DFT results

bare (110) face of copper, reaction Ru(EtCp)2 → Ru(EtCp)* + EtCp* (Ru(EtCp)2 = bis(ethylcyclopentadienyl)ruthenium), 1.08 nm² supercell, gas pressure 10 Pa / transition-state theory on rev-vdW-DF2//r2SCAN+rVV10 (remark: this method missed its lab check on sticking probabilities; crowded by its periodic images; the saddle covers only part of the step; with estimated vibrations) / common logarithm of the net per-site reaction rate in s⁻¹ at 150 °C, competition from other reactions ignored -3.0 / common logarithm of the net per-site reaction rate in s⁻¹ at 250 °C, competition from other reactions ignored -2.6 / common logarithm of the net per-site reaction rate in s⁻¹ at 350 °C, competition from other reactions ignored -2.3 / common logarithm of the net per-site reaction rate in s⁻¹ at 450 °C, competition from other reactions ignored -2.8
bare (110) face of tungsten, reaction HfI4 → HfI3* + I* at a full inhibitor layer of ethanol (bound by EtOH → C2H5O* + ½ H2; 6.7 per nm²), less one molecule per cell,, 1.48 nm² supercell, gas pressure 10 Pa / transition-state theory on rev-vdW-DF2//r2SCAN+rVV10 (remark: not checked against measurements; from a constrained structure, not a true saddle; the inhibitors move aside, over an unknown barrier; the reference layer relaxed to a lower form; the top may be a constrained point on the way into the layer; with estimated vibrations) / log10[k(250 °C)/s⁻¹] for the adsorbed precursor state reacting 6.8 / log10 of the reverse rate constant in s⁻¹ at 250 °C 10.6 / log10 of the site-normalised forward rate (s⁻¹) at 250 °C, reverse step neglected -3.8
amorphous WO3 with 4.1 OH per nm² (a model of tungsten's native oxide), reaction MoCl5 → MoCl4* + Cl* at a full inhibitor layer of ethanol (bound by EtOH + OH* → C2H5O* + H2O; 3.4 per nm²), less one molecule per cell,, 1.46 nm² cell / HSE06-D3(BJ)//r2SCAN+rVV10 (remark: not checked against measurements; a lower path may exist; one patch of a glass that a learned potential made; the top may be a constrained point on the way into the layer) / saddle-point energy relative to the isolated reactants -0.89 eV / activation barrier relative to the adsorbed state 0.25 eV / inhibitor-induced shift in transition-state energy (inhibited minus uninhibited surface, each at its best site) 0.06 eV
Mo(110), with half a layer of O in threefold hollows (2×1), reaction O-[C3H9Si]* + Hf(NMe2)4 → O-Hf(NMe2)3* + [C3H9Si]NMe2 (Hf(NMe2)4 = tetrakis(dimethylamido)hafnium) at a full inhibitor layer of (dimethylamino)trimethylsilane (bound by SiMe3(NMe2) → SiC3H9* + C2H6N*; 1.1 per nm²), 1.82 nm² cell / rev-vdW-DF2//r2SCAN+rVV10 (remark: not checked against measurements; other bonds change too) / energy of the adsorbed products relative to the separated reactants -0.65 eV / overall reaction energy, separated reactants to separated products -1.01 eV
non-crystalline SiO2 with 4.1 surface OH groups per square nanometer, reaction O-H* + Hf(NMe2)4 → O-Hf(NMe2)3* + HNMe2 (Hf(NMe2)4 = tetrakis(dimethylamido)hafnium) at a full inhibitor layer of octylphosphonic acid (bound by OctPO3H2 + OH* → PC8H18O3* + H2O; 4.1 per nm²), less one molecule per cell,, 1.45 nm² supercell, gas pressure 10 Pa / transition-state theory on r2SCAN+rVV10 (remark: not checked against measurements; an unconfirmed saddle; one patch of a glass that a learned potential made; the reference layer relaxed to a lower form; the separated products may be too high; the slab has a lower form; with estimated vibrations) / common logarithm of the net per-site reaction rate in s⁻¹ at 150 °C, competition from other reactions ignored -7.2 / common logarithm of the net per-site reaction rate in s⁻¹ at 250 °C, competition from other reactions ignored -6.4 / common logarithm of the net per-site reaction rate in s⁻¹ at 350 °C, competition from other reactions ignored -5.8
amorphous Al2O3 with 7.2 OH per nm², carrying the product of O-H* + Ru(EtCp)(dmpd) → O-Ru(EtCp)* + Hdmpd, reaction Ru(EtCp)* + H2 → RuH* + EtCpH, 1.11 nm² cell / optB88-vdW//r2SCAN+rVV10 (remark: not checked against measurements; one patch of a glass that a learned potential made; the reference surface relaxed to a lower form; the slab has a lower form) / overall reaction energy, separated reactants to separated products 3.73 eV / overall reaction energy, separated reactants to separated products (annealed surface) 3.50 eV
bare (0001) face of ruthenium, HfCl4 adsorbed on a full inhibitor layer of acetone (bound by acetone → C3H5O* + ½ H2; 4.4 per nm²), lateral cell area: 1.57 nm² / transition-state theory on rev-vdW-DF2//r2SCAN+rVV10 (remark: not checked against measurements; it binds more strongly between the inhibitors; rates may be too high at low temperature; the inhibitors move aside, over an unknown barrier; with estimated vibrations) / activation energy for molecular desorption from the Arrhenius equation at 250 °C 0.49 eV / log10 of the rate constant for non-dissociative desorption in s⁻¹ at 150 °C 11.8 / log10 of the rate constant for non-dissociative desorption in s⁻¹ at 250 °C 12.9
2×1 reconstruction of Si(100) with one OH and one H coadsorbed on each dimer and OH at the same end of every dimer in a row, reaction O-H* + Ru(dmbd)(CO)3 → O-Ru(CO)3(dmbd·H)* (Ru(dmbd)(CO)3 = tricarbonyl(2,3-dimethylbutadiene)ruthenium), lateral cell area: 1.18 nm² / optB88-vdW//r2SCAN+rVV10 (remark: r2SCAN+rVV10 missed its lab check on barriers; the saddle may be that of another motion) / activation barrier relative to the adsorbed state 1.33 eV / saddle-point energy relative to the isolated reactants 0.48 eV
wurtzite CoO(0001) with 5.7 bridging OH per nm² (a model of cobalt's native oxide), bis(tert-butylimido)bis(dimethylamido)molybdenum adsorbed, 1.40 nm² cell / transition-state theory on rev-vdW-DF2//r2SCAN+rVV10 (remark: not checked against measurements; this method nearly closes the oxide's gap) / activation energy for molecular desorption from the Arrhenius equation at 250 °C 1.31 eV / log10 of the rate constant for non-dissociative desorption in s⁻¹ at 150 °C 7.5 / log10 of the rate constant for non-dissociative desorption in s⁻¹ at 250 °C 10.5 / log10 of the rate constant for non-dissociative desorption in s⁻¹ at 350 °C 12.6
clean TiN(100), inhibitor layer of p-toluidine (bound by toluidine → C7H8N* + ½ H2), lateral cell area: 1.78 nm² / rev-vdW-DF2//r2SCAN+rVV10 (remark: r2SCAN+rVV10 missed its lab check on layers' densities and losses) / reaction energy per additional molecule on increasing the coverage from 0 to 0.6 nm⁻² -1.08 eV
amorphous MoO3 with 4.1 OH per nm² (a model of molybdenum's native oxide), carrying the product of O-H* + MoCl5 → O-MoCl4* + HCl (with that O pulled off the surface), reaction MoOCl4* + H2 → MoHOCl3* + HCl, lateral cell area: 1.46 nm² / rev-vdW-DF2//r2SCAN+rVV10 (remark: not checked against measurements; an approximate top, which may be no true saddle; one patch of a glass that a learned potential made; the precursor's own reaction is doubtful) / saddle-point energy relative to the isolated reactants 1.26 eV
a-Si3N4 with 4.3 NH2/nm² and 4.3 NH/nm², reaction C4H7O2* + H2O → nPrCOOH + OH* at a full inhibitor layer of butanoic acid (bound by nPrCOOH + NH2* → C4H7O2* + NH3; 4.3 per nm²), lateral cell area: 1.16 nm² / r2SCAN+rVV10 (remark: this method missed its lab check on layers' densities and losses; its edge-sharing tetrahedra may be unusually reactive; one patch of a glass that a learned potential made; the slab has a lower form) / energy of the adsorbed products relative to the separated reactants -0.47 eV / overall reaction energy, separated reactants to separated products 0.15 eV / desorption energy of the gaseous by-product 0.61 eV
bare cubic TaN(100), distorted, reaction Ru(dmbd)(CO)3 → C9H9O3Ru* + H* (by C-H scission, on the surface's metal atoms; Ru(dmbd)(CO)3 = tricarbonyl(2,3-dimethylbutadiene)ruthenium), 1.54 nm² cell, gas at 10 Pa / transition-state theory on r2SCAN+rVV10 (remark: this method missed its lab check on sticking probabilities; a structure isn't fully relaxed; other bonds change too; the ideal slab's distortion is peculiar to this cell; with estimated vibrations) / log10 of the reverse rate constant in s⁻¹ at 250 °C 4.3 / log10 of the reactive sticking probability at 250 °C 0.0
monoclinic HfO2(001) after amination to coverages of 3.8 nm⁻² bridging NH2 and 3.8 nm⁻² bridging OH, reaction N-H* + MoCl5 → N-MoCl4* + HCl, 1.06 nm² supercell, gas pressure 10 Pa / transition-state theory on optB88-vdW//r2SCAN+rVV10 (remark: r2SCAN+rVV10 missed its lab check on sticking probabilities; other bonds change too; the adsorbed molecule has a nearly broken bond; the slab has a lower form; with estimated vibrations) / log10[k(250 °C)/s⁻¹] for the adsorbed precursor state reacting 4.4
model ruthenium native oxide, disordered RuO2 on Ru(0001), OH density 3.8 per nm², tris(acetylacetonato)ruthenium adsorbed, 1.57 nm² supercell, gas pressure 10 Pa / transition-state theory on r2SCAN+rVV10 (remark: not checked against measurements; one patch of a glass that a learned potential made) / log10(θ) at adsorption-desorption equilibrium for the intact molecule, 250 °C, reactions ignored -0.5
hydroxylated hexagonal La2O3(0001), with 10.0 OH per nm², bis(ethylcyclopentadienyl)ruthenium adsorbed, 1.20 nm² cell, gas at 10 Pa / transition-state theory on optB88-vdW//r2SCAN+rVV10 (remark: not checked against measurements; the slab has a lower form; the surface has many forms, and lower ones may exist) / log10(θ) at adsorption-desorption equilibrium for the intact molecule, 250 °C, reactions ignored -4.1